{"compound": "LaGeSe3(100)", "space_group": "P21/c, no. 14", "method": "r2SCAN+D4", "E_vac − E_VBM [eV]": 5.3}